Simulation summary

Cl6 Li2 Se1 (P312, #149)
functional: time-dependent LDA
energy of the dominant peak in the electron energy-loss spectrum from time-dependent DFT: 21.5 eV

Cu1 I1 Te2 (P21/c, #14)
functional: HSE06
calculated minimum direct energy gap: 1.63 eV
experimental value: optical gap 1.2 eV (single crystal, 298 K, spectral reflectance)

Ag9 Cu8 Ga21 O36 (P-3m1, #164)
functional: PBEsol
cell volume per atom: 11.6 Å3/atom

yttrium borate (YBO3) (R-3c, #167), temperature: 300, grain: 20
functional: Boltzmann equation in PET-MAD, on a structure that the potential relaxed and DFT didn't
relative coherence contribution to the lattice thermal conductivity at 300 K (BTE, machine-learned potential): 5 %
fraction of the scattering of heat-carrying phonons arising from four-phonon (4ph) processes at 300 K in a Boltzmann transport calculation with a machine learning interatomic potential (MLIP): 7 %
mean free path above which phonons carry half of the heat at 300 K (Boltzmann transport, machine-learned potential): 15.2 nm
average lattice thermal conductivity at 300 K for a grain size of 20 nm (BTE, machine-learning potential): 3.75 W/mK

C4 O6 Y2 (C2/m, #12)
functional: r²SCAN, of the electrons alone, at long wavelengths
linear birefringence: 0.350
RI: 1.849

K2 Se2 Te1 (Immm, #71)
functional: r²SCAN+rVV10
cell volume per atom: 30.4 Å3/atom

Al1 Cd1 In1 Te4 (I-4, #82)
functional: r²SCAN+rVV10
volumetric mass density: 5.40 g cm⁻³
formation energy ΔE_cp relative to the most competing phases: -3 meV/atom
atomisation energy per atom: 3.05 eV/atom

H6 Mg1 Th1 (R-3m, #166), temperature: 600, doping: 21
functional: scattering in proportion to the density of states in r²SCAN with spin-orbit coupling
Seebeck coefficient at 600 K and an electron concentration of 10²¹ cm⁻³ with a scattering rate proportional to the density of states: -77 uV/K
thermoelectric power for 10²¹ holes/cm³ at 600 K assuming a relaxation time inversely proportional to the density of states: 166 uV/K

Sr2GaSbO6 (R3)
functional: a calculation of effective masses (r²SCAN on HSE06's structure, without spin-orbit coupling)
lowest hole effective mass in any crystal direction: 3.92 m0
highest hole effective mass in any crystal direction: 5.12 m0
vertical energy spacing from the valence band edge to the next band below: 0.12 eV
smallest splitting between the lowest and next conduction bands near the conduction band minimum: 3.04 eV
closest approach in energy of the top valence band to the next lower band around the VBM: 0.00 eV

Li3Au2I5 (C2221)
functional: r2SCAN
net magnetic moment μ: 0.00 μ_B/atom

ScIn (P4/mmm)
functional: r2SCAN
maximum local magnetic moment: 0.40 μ_B
μ_0M: 0.00 T
abs((N_↑ − N_↓)/(N_↑ + N_↓)) at E_F: 0.0 %
lowest energy among non-FM spin configurations, referenced to FM: -4 meV per magnetic atom

Ga1 P1 Si2 (R3m, #160)
functional: r²SCAN, of the electrons alone
RI: 3.295
linear birefringence: 0.081

SnSbSF3 (P1)
functional: r²SCAN with independent particles and HSE06's gap, where absorption reaches 1 per μm
remark: by direct transitions alone, 0.11 eV above the indirect gap
threshold energy hν for an absorption coefficient of 1 per micron: 3.51 eV

FrBiF6 (R-3)
functional: PBEsol
volumetric mass density: 5.61 g cm⁻³

Sr2PtGaGe2 (P-6m2)
functional: r²SCAN+rVV10
volumetric mass density: 6.65 g cm⁻³
formation energy ΔE_cp relative to the most competing phases: 34 meV/atom
atomisation energy per atom: 4.31 eV/atom
total DOS at the Fermi energy: 0.32 per eV per atom

La2 Li1 N6 (C2/m, #12)
functional: r2SCAN
lowest optical phonon frequency: 93 cm^-1
ω_max(Γ) without LO-TO splitting: 1594 cm^-1
rms vibrational wavenumber: 548 cm^-1